Calculated properties

Formula & System & Theory & Remark & Initial-state O 1s binding-energy shift (relative to its element's mean in the defect-free film) [eV] & Initial-state O 1s binding-energy shift (relative to the same atom without the defect) [eV] \\
\hline
reduced-density amorphous InGaZnO$_{4}$ (ρ = 4.75 g cm⁻³) & O atom (bonded to 1 In and 2 Zn; 2.31 Å from the defect) at an O vacancy (charge +2; the missing O was bonded to 1 In and 1 Ga; nearest metals In at 2.4 Å, Ga at 2.5 Å, In at 3.0 Å, Ga at 3.3 Å and Zn at 3.3 Å) & r2SCAN & not checked against measurements; a learned potential made the glass; includes a lasting rearrangement of the glass; without the cell's charged background, about 0.2 eV higher per unit of positive charge; with the core hole its sign may differ & 0.46 & 0.37 \\